Calculations on Sc on Zr's site next to interstitial H in monoclinic ZrO2 [P21/c] (charge -1, spin 1/2, about C1 symmetry, nucleus: O with 4 Zr at 2.16 to 2.28 Å, 3.98 Å from the atom with the most spin) with PBEsol on HSE06 geometries (remark: this charge is never the stable one) yield an isotropic hyperfine parameter a for ¹⁷O of 0.10 MHz, a uniaxial hyperfine constant b of the oxygen-17 nucleus (A∥ = a + 2b) of -2.64 MHz and a N↑ − N↓ in the atom's Voronoi cell of 0.023 electrons.
With PBEsol on HSE06 geometries, we obtain for the point defect Ta_Al in 2H-AlN (charge 0, spin 1, about C3v symmetry, nucleus: Al with 4 N at 1.87 to 1.92 Å, 2.88 Å from the atom with the most spin, mean of 3 alike) a ²⁷Al nuclear quadrupole coupling constant (NQCC) of -3.54 MHz and a N↑ − N↓ in the atom's Voronoi cell of 0.041 electrons.
Calculations on OCFO on Ir(100) with r²SCAN+rVV10//rev-vdW-DF2 (remark: the same calculation in rev-vdW-DF2 missed its lab check) yield a reaction energy of formation from gaseous H2O, CH4, HF and H2 of 1.55 eV.
With r2SCAN, we obtain for Ni at the (11-23)[1-100] symmetric tilt grain boundary of hcp Ru (one solute atom per 0.83 nm²) (remark: this method missed its lab check) a solute binding energy at the most stable site relative to a substitutional site in bulk Ru, negative if bound of -0.38 eV.
Calculations on Sb_5 cluster on the bare buckled-dimer Ge(100) surface in its p(2×2) cell (unreacted with the surface) with PBEsol (remark: the same calculation in r2SCAN+rVV10 missed its lab check; may include a change of the surface itself) yield a flat-lying to heaped or upright conversion energy of 0.15 eV.
Calculations on HF attack on a SiF3-OSi(OH)3 cluster representing SiO2 with Si–O bond rupture in aqueous medium (no further explicit waters, etchant at 1 mol/L, associative path) with ωB97M-V/C-PCM//B3LYP-D4 (remark: this method missed its lab check) yield a Δ‡G at 25 °C (greatest increase from the reactants or any preceding local minimum) of 105.2 kJ mol⁻¹ and a log10 of the pseudo-first-order Eyring rate constant per bond in s⁻¹ at 25 °C and 1 mol/L etchant of -5.6.
Calculations on the etch step (*O)3Si(NH2) + HCl(g) → (*O)3SiCl + NH3(g) (HCl replacing NH2) on α-cristobalite SiO2(101) surface with 4.9 NH2 groups per nm² (1.63 nm² cell) with HSE06-D3(BJ)//r²SCAN+rVV10 (remark: r2SCAN+rVV10 missed its lab check on barriers; a higher saddle may lie on the way; a lower path may exist; a proton is already shared or passed in the adsorbed state; the saddle covers only a later part of the step; the surface is metastable, as it has a lower form) yield an activation energy E_a with respect to the adsorbed reactant state of 1.23 eV.
Calculations on an O atom (bonded to 2 In and 1 Zn; to 3 In and 1 Zn without the defect; 3.34 Å from the defect) at interstitial H (charge +1; as a hydroxyl; nearest metals In at 2.5 Å, Ga at 2.5 Å, Zn at 2.9 Å, In at 2.9 Å and In at 3.1 Å) in amorphous phase of In-Ga-Zn-O with 5:1:3 cation stoichiometry with r2SCAN (remark: such values missed their lab check; a learned potential made the glass; includes a lasting rearrangement of the glass) yield a NQCC C_Q for ¹⁷O of 4.90 MHz and a quadrupolar asymmetry parameter η_Q of 0.62.
Calculations on B on Si's site next to Mg on Si's site in 4H-SiC [P63mc] (4H polytype, charge 0, spin 3/2, on the quasi-cubic site of Si and the quasi-cubic site of Si, about C1 symmetry, nucleus: C with 3 Si at 1.85 to 1.87 Å and 1 Mg at 2.15 Å, 3.63 Å from the atom with the most spin) with HSE06 (remark: the ground state is unsure) yield a ¹³C hyperfine tensor eigenvalue with the smallest absolute value of -0.06 MHz, an intermediate-magnitude principal value of the ¹³C hyperfine tensor of 0.14 MHz, an A(¹³C) principal value (largest in magnitude) of 38.2 MHz and a part of the ¹³C hyperfine constant a_iso due to core-electron spin polarization of -15.0 MHz.
Calculations on Fe_i in amorphous HfO2 (charge +2, mean over cells) with r2SCAN (remark: not checked against measurements; a learned potential made the glass; a lower path may be missing) yield a migration energy barrier to a distance of 10 Å, referenced to the lowest site of 2.69 eV.
With rev-vdW-DF2, we obtain for the reaction MoH2Cp2* + O* → MoH2(cyclo[CCHCHCHCH])(Cp)* + OH* on Mo(110) (remark: this method puts whole depositions too far uphill; an adsorbate's ring lies on the surface, and has nearly left its metal) a reaction energy relative to isolated adsorbed species, without coadsorbate interactions of 0.38 eV.
Calculations on the removal of one surface atom as Pd(g) on initially bare Pd(111), after adsorbing 11.4 F per nm² (0.79 nm² cell) with r²SCAN+rVV10 (remark: not checked against measurements; a rebuilt layer, which a real surface needn't reach; an upper bound; its electronic state is in doubt; r2SCAN+rVV10's magnetism here may be an artefact) yield a minimum removal energy over the sites sampled, any ligands coming from the surface of 4.80 eV.
With r2SCAN, we obtain for the point defect Co_i in cubic CaF2 [Fm-3m, cubic] a Bader charge on Co for defect charge state q = +3 of 1.84 e, a Bader charge on Co for defect charge state q = +2 of 1.45 e, a Bader charge on Co for defect charge state q = +1 of 0.84 e, a Bader charge on Co for defect charge state q = 0 of 0.31 e, a Bader charge on Co for defect charge state q = -1 of -0.38 e and a Bader charge on Co for defect charge state q = -2 of -0.86 e.
Calculations on the 11 O atoms (those within 4 Å of the defect) at an O vacancy (charge 0; the missing O was bonded to 2 In and 1 Ga; nearest metals In at 1.4 Å, Ga at 1.8 Å, In at 2.9 Å, In at 3.3 Å and Zn at 3.5 Å) in amorphous phase of In-Ga-Zn-O with 3:1:1 cation stoichiometry with r2SCAN (remark: not checked against measurements; a learned potential made the glass; includes a lasting rearrangement of the glass) yield an initial-state contribution to the mean oxygen 1s binding-energy shift from the same atoms in the absence of the defect of 0.14 eV.
With LAK on r²SCAN geometries, we obtain for an In atom (bonded to 6 O; 3.63 Å from the defect) at an O vacancy holding one H (charge -1; as H on metal; the missing O was bonded to 1 In and 2 Ga; nearest metals Ga at 1.8 Å, Ga at 2.0 Å, In at 2.5 Å, Zn at 3.3 Å and Ga at 3.4 Å) in amorphous In-Ga-Zn oxide (In:Ga:Zn = 1:4:1) (remark: such values missed their lab check, which had only other elements; a learned potential made the glass; it may ionize in a larger cell; metals trap two of the electrons, and in HSE06 such forms are almost never as stable as charge +1) a ¹¹⁵In quadrupole coupling C_Q (eQV_zz/h) of 155 MHz.
With HSE06, we obtain for V_O+H near the SiO2/Si0.5Ge0.5(001) interface, with the Si0.5Ge0.5 strained to Si (0.3 Å into the Si0.5Ge0.5 from interface 1) (remark: one site in one model) a total spin magnetic moment (q = +1) of 0.00 μB, a nearest-neighbor distance of the H atom, to Si, charge state +1 of 1.672 Å and a q_IAO(H), charge state +1 of -0.16 e.
Calculations on a Ga atom (bonded to 4 O at 1.80 to 1.87 Å) in Ga2O3 (amorphous) (defect-free, quenched sample 7) with r2SCAN (remark: such values missed their lab check; a learned potential made the glass) yield a ⁷¹Ga quadrupole coupling constant (C_Q) of 15.2 MHz and a quadrupolar asymmetry parameter η_Q of 0.85.
With HSE06, we obtain for S_O–Al_Hf in m-HfO2 (charge 0, spin 1/2, on the O site with 3 Hf at a mean 2.08 Å, about C1 symmetry, nucleus: S with 1 Al at 2.25 Å, 1 O at 2.28 Å and 3 Hf at 2.56 to 3.02 Å, part of the defect and with the most spin) (remark: this charge is never the stable one) a ³³S NQCC of -31.6 MHz, an electric field gradient asymmetry parameter of 0.29, a N↑ − N↓ in the atom's Voronoi cell of 0.477 electrons, a s-projected spin magnetization within the atom's PAW sphere of 0.017 electrons, a p-projected spin magnetization within the atom's PAW sphere of 0.299 electrons and an atomic d spin population ρ_d (PAW sphere) of 0.008 electrons.
With r2SCAN, we obtain for a Zn atom (with a share of the trapped electrons; neighbours O at 1.95, 1.96 and 2.50 Å; nearest metal Ga at 2.34 Å; 2.27 Å from the defect) at interstitial H (charge -1; as a hydroxyl; nearest metals Zn at 2.2 Å, Zn at 2.3 Å, Zn at 2.4 Å, Zn at 2.5 Å and Zn at 2.8 Å) in amorphous gallium zinc oxide with an atomic Ga:Zn ratio of 1:1 (remark: a learned potential made the glass; metals trap two of the electrons; includes a lasting rearrangement of the glass) an increase in s-electron count within the atomic sphere relative to the same atom without the defect of 0.12.
With CCSD(T)//ωB97X-D3(BJ), we obtain for the removal of NC4H8 from gaseous BCl2(NC4H8) to leave BCl2 (ligand: pyrrolidino) (remark: not checked against measurements) a bond cleavage energy at 0 K of 5.44 eV.
With PBEsol on rescaled r²SCAN geometries, we obtain for the C_i-O_i defect pair in cubic W [Im-3m, cubic] (108-site supercell, 2.95 Å apart, sharing 1 host neighbour, C beside 6 W, O beside 4 W) (remark: not checked against measurements; the interaction reaches far, so further shells and periodic images may matter) a binding energy (positive for attraction) of 0.408 eV.
With DD-RSH-CAM, we obtain for Sr on In's site in InAl3P4 [P-43m] (an ordered alloy) (remark: this method missed its lab check) an ε(+2/0) − E_v of 0.38 eV, an E_c − ε(+2/0) of 2.16 eV, an ε(0/−1) − E_v of 0.76 eV and an E_c − ε(0/−1) of 1.78 eV.
Calculations on the reaction Sc(N(CH3)2)3(g) + SiH3CH3(g) → ScSi(s) + 3 CH3NCH2(g) + 5/2 H2(g) + CH4(g) with ωB97M-V with measured sublimation enthalpies and rev-vdW-DF2's formation energy of the solid (remark: this method missed its lab check) yield an enthalpy of reaction at 298 K of 1.89 eV.
Calculations on (Na, In)-codoped w-ZnO with Na on 4.17% and In on 4.17% of cation sites (stress-free, one quasi-random Zn44Na2In2O48 cell, uniform polarization reversal through the layered hexagonal structure) with PBEsol (remark: the same calculation in r2SCAN+rVV10 missed its lab check; real films switch at far lower fields) yield an intrinsic E_c from the steepest slope of the path (forward) of 15.9 MV/cm and an intrinsic coercive field for backward switching, from the steepest slope of the energy path of 15.4 MV/cm.